Simulation summary

Calculations on Al₆FeZn₂ in P-62m, no. 189 (under biaxial strain of -1% in the (0001) plane) with rMS-RPBEl yield a density of states within about 0.2 eV of the Fermi energy of 0.398 states/eV per atom.
Calculations on Co₅Ni₃Pt₂ in P3m1, no. 156 (under 5 GPa pressure) with PBEsol yield a density of states within about 0.2 eV of the Fermi energy of 1.048 states/eV per atom, a spin polarization near the Fermi level of -68.28 % and a largest local magnetic moment (spin contribution) of 1.815 μ_B.
With r²SCAN+SOC, we obtain for Ge₂HfTa₂ in P4/mbm, no. 127 (uniaxial [110] strain of -2%) a density of states within about 0.2 eV of the Fermi energy of 0.222 states/eV per atom.
Calculations on HfTi5C4 in P3m1 (at 8 GPa) with PBEsol yield a density of states within about 0.2 eV of the Fermi energy of 0.313 states/eV per atom.
Calculations on Ir₃Zn₄ in R-3m, no. 166 with HSE06 yield a density of states within about 0.2 eV of the Fermi energy of 0.437 states/eV per atom, a G_Hill of 49.15 GPa, a Young's modulus (Voigt–Reuss–Hill average) of 134.6 GPa, a single-crystal elastic constant C11 of 266.2 GPa, a single-crystal elastic constant C12 of 149.4 GPa and a single-crystal elastic constant C13 of 115.1 GPa.
Calculations on CoCrGe in P-62m, no. 189 with MS-PBEl yield a density of states within about 0.2 eV of the Fermi energy of 0.848 states/eV per atom, a spin polarization near the Fermi level of 46.59 % and a largest local magnetic moment (spin contribution) of 2.534 μ_B.
Calculations on FeScW in Imma, no. 74 with MGGAC yield a density of states within about 0.2 eV of the Fermi energy of 0.590 states/eV per atom, a spin polarization near the Fermi level of 5.24 % and a largest local magnetic moment (spin contribution) of 1.747 μ_B.
Calculations on Al₈GaSi in P1, no. 1 with HSE06 yield a density of states within about 0.2 eV of the Fermi energy of 0.353 states/eV per atom.
With rSCAN, we obtain for YAg3Al2 in Cmmm a density of states within about 0.2 eV of the Fermi energy of 0.382 states/eV per atom.
With r²SCAN+rVV10, we obtain for CuNiSiSr in P6₃mc, no. 186 (uniaxial [11-20] strain of +1.6%) a density of states within about 0.2 eV of the Fermi energy of 0.419 states/eV per atom.
Calculations on Sn6CSe2 in C2/m with LDA yield a density of states within about 0.2 eV of the Fermi energy of 0.370 states/eV per atom.
Calculations on beta-Zr in Im-3m with rev-vdW-DF2 yield a density of states within about 0.2 eV of the Fermi energy of 1.679 states/eV per atom and an average Fermi velocity of 4.278 10⁵ m/s.
With OFR2, we obtain for O₅Pb₂Pd₃ in Cmmm, no. 65 (under 15 GPa pressure) (remark: doubtful) a density of states within about 0.2 eV of the Fermi energy of 0.534 states/eV per atom.
Calculations on Cl₂Po in P4/mmm, no. 123 (initial structure: P4/mmm) with PBEsol yield a density of states within about 0.2 eV of the Fermi energy of 0.493 states/eV per atom, an average Fermi velocity of 8.348 10⁵ m/s, a single-crystal elastic constant C11 of 98.57 GPa, a single-crystal elastic constant C12 of 13.57 GPa, a single-crystal elastic constant C13 of 33.54 GPa and a single-crystal elastic constant C33 of 99.74 GPa.
With HSE06, we obtain for PtRh₂Zr₃ in P4/mmm, no. 123 (remark: doubtful) a density of states within about 0.2 eV of the Fermi energy of 0.701 states/eV per atom.
With revTPSS, we obtain for Mg2Au3Ag4 in C2/m (at 5 GPa) a density of states within about 0.2 eV of the Fermi energy of 0.236 states/eV per atom.